Simulation summary

At the DFT (PBE) level, an ultrathin sheet of InCr3O4Cl4 (remark: doubtful) shows an EA of 4.54 eV.

At the DFT (PBEsol) level, an ultrathin sheet of ordered Hf0.5Zr0.5S2 (uniaxially strained by +2.4% along a shortest lattice vector) shows an EA of 5.28 eV.

According to DFT (PBE), an ultrathin sheet of ordered W0.5Mo0.5Se2 (constrained to the WMoS4 lattice) has an EA of 3.70 eV.

According to DFT (PBEsol), a sheet of HfZrO3Te (+2% uniaxial strain along a shortest lattice vector, other dimensions held) (remark: doubtful) has an EA of 4.22 eV.